DFT results

Task: estimate the PBEsol result for the (11-20) surface of AuCuSn2 (P-3m1) (8.5 Å film).
Answer: density of states N(E) averaged over approximately EF ± 0.2 eV 0.430 states/eV per atom

Task: estimate the PBE result for the AgAl (11-20) surface (R-3m, rhombohedral) (t_film = 7.4 Å).
Answer: average nearest-neighbour interatomic distance 2.758 angstrom, film thickness t from the outermost nuclear positions 5.960 angstrom and minimum distance between any two atoms 2.705 angstrom

Task: estimate the PBE+D3(BJ) result for AsCaCdI (Pmm2, orthorhombic).
Answer: atomic volume 38 Å3/atom

Task: estimate the PBE result for a Ba-for-Rb substitution (Ba_Rb) in Cl2CsRb (P4/mmm, tetragonal) (+2% biaxial strain in the (001) plane, 1/8 doping).
Answer: energy of substitution 1.1 eV

Q: What does WC give for the CIrS4 (010) surface (P21/c, monoclinic) (t_film = 5.7 Å)?
A: The work function φ is 4.6 eV.

Q: What does PBEsol give for MoPt2 (Immm, orthorhombic)?
A: The density of states N(E) averaged over approximately EF ± 0.2 eV is 0.594 states/eV per atom and the Fermi velocity averaged over the Fermi surface is 5.470 10⁵ m/s.

Q: What does PBE+D3(BJ) give for an atomically thin sheet of SSb2Te2 (R3m, rhombohedral) (2-layer stack)?
A: The calculated minimum direct band gap is 0.351 eV.

Task: estimate the r2SCAN result for AlGa5Sb6 (Cm, monoclinic) (remark: doubtful: it includes the strain energy of another functional's geometry).
Answer: formation enthalpy -0.2 eV/atom

Task: estimate the PBEsol result for the Br3Cs2Na (11-20) surface (P-3m1, trigonal) (t_film = 9.5 Å).
Answer: average nearest-neighbour interatomic distance 3.191 angstrom, film thickness t from the outermost nuclear positions 7.773 angstrom and minimum distance between any two atoms 2.835 angstrom

Q: What does PBE give for the C3Ta2V (001) surface (Immm, orthorhombic) (t_film = 4.7 Å)?
A: The density of states N(E) averaged over approximately EF ± 0.2 eV is 0.752 states/eV per atom.

Task: estimate the r2SCAN result for V substituting for Mo in K2MoO4 (Fd-3m) (25% V).
Answer: a-axis length 9.905 angstrom, average distance from the dopant site to its 4 nearest neighbors 1.721 angstrom and ΔV_atom/V_atom -0.758 %

Q: What does rSCAN give for the (010) surface of thenardite (Na2SO4) (Fddd) (12.2 Å film) (remark: doubtful: it includes the strain energy of another functional's geometry)?
A: The surface energy σ is 0.5 J/m².

Q: What does PBE give for Cd4HfO8Sn (P2/m, monoclinic)?
A: The mean nearest-neighbour (NN) distance of tin for a coordination number of 6 is 2.117 angstrom and the mean nearest-neighbour (NN) distance of hafnium for a coordination number of 6 is 2.110 angstrom.

Task: estimate the PBEsol result for a neutral Cd vacancy (site 2 of 3) in CdZnO2 (P3m1) (36-atom cell).
Answer: average outward displacement of the defect's nearest neighbors 0.113 angstrom and greatest distance moved by any host atom 0.238 angstrom

Task: estimate the LDA+U result for the CrCuS2 (11-20) surface (R3m, rhombohedral) (t_film = 7.0 Å).
Answer: maximum spin magnetic moment on a single atom 3.214 μ_B

Task: estimate the WC result for HfVO4 (Cmmm).
Answer: net magnetic moment μ 0.2 μB/atom

Q: What does PBE give for MoRu (P-6m2, hexagonal)?
A: The density of states N(E) averaged over approximately EF ± 0.2 eV is 0.895 states/eV per atom and the Fermi velocity averaged over the Fermi surface is 5.185 10⁵ m/s.

Q: What does LDA give for the AuSn2 (111) surface (Fm-3m, cubic) (t_film = 11.6 Å) (remark: doubtful: it includes the strain energy of another functional's geometry)?
A: The surface energy σ is 0.5 J/m².

Task: estimate the PBEsol result for the rutile O2W (100) surface (P42/mnm, tetragonal) (t_film = 7.5 Å).
Answer: work function φ 6.1 eV
Experimentally, O2W (P21/c) has a work function of 4.95 eV.

Q: What does PBE give for CdSiAs2 (R3m)?
A: The density of states N(E) averaged over approximately EF ± 0.2 eV is 0.291 states/eV per atom.

Task: estimate the PBE result for P substituting for S in pyrite FeS2 (Pa-3) (12.5% P).
Answer: cell spin magnetic moment 1 μ_B and maximum spin magnetic moment on a single atom 0.373 μ_B

Q: What does PBEsol give for Hg7KRb (P3m1, trigonal)?
A: The calculated E_gap is 0.0 eV.

Task: estimate the PBEsol result for a neutral H interstitial in Cu2O (Pn-3m) (24-atom cell) (remark: doubtful: the moment doesn't fit the electron count, so bands are partly filled on this k-mesh).
Answer: calculated occupied-unoccupied gap 0.000 eV

Task: estimate the HSE06 result for the (0001) surface of CrSi2 (P6422) (12.6 Å film) (remark: doubtful).
Answer: calculated minimum direct band gap 0.644 eV
As measured, bulk CrSi2 (P6222) has a smallest direct gap of 0.67 eV (optical absorption).

Task: estimate the PBE+D3 result for the AlGaN2 (010) surface (Cm, monoclinic) (t_film = 4.8 Å).
Answer: IP 5.4 eV

Task: estimate the r2SCAN result for neutral interstitial Si (Si_i) in C3Si5 (P-43m, cubic) (supercell of 32 atoms).
Answer: greatest distance moved by any host atom 1.524 angstrom

Task: estimate the r2SCAN result for the HgTe (110) surface (F-43m, cubic) (t_film = 9.2 Å).
Answer: IP 5.1 eV
Experimentally, HgTe (F-43m) has an ionisation energy of 5.5 eV (photoelectric threshold).

Task: estimate the MACE-MPA-0 (machine-learned potential) result for a neutral Ge vacancy in Ge2SnSiO8 (Immm) (36-atom cell, from the pure elements).
Answer: energy of formation 10.3 eV

Task: estimate the r2SCAN+rVV10 result for an atomically thin sheet of MoS3TeW (Pm, monoclinic) (2-layer stack) (remark: doubtful).
Answer: electron affinity 5.4 eV

Task: estimate the PBE+D3(BJ) result for an atomically thin sheet of Bi2Te3 (R-3m, rhombohedral) (3-layer stack).
Answer: cleavage energy Ecl 0.5 J/m²

Task: estimate the PBEsol result for the orthorhombic B4Fe (010) surface (t_film = 5.3 Å).
Answer: surface energy σ 4.0 J/m²

Q: What does PBE+D3(BJ) give for Hf2TiSe3Te3 (Cm)?
A: The a-axis length is 14.25 angstrom, the b lattice parameter is 3.709 angstrom, the c-axis lattice parameter is 9.011 angstrom, the density is 7.458 g cm⁻³, the average nearest-neighbour interatomic distance is 2.677 angstrom and the angle between the a and c axes of the conventional cell is 106.6 degrees.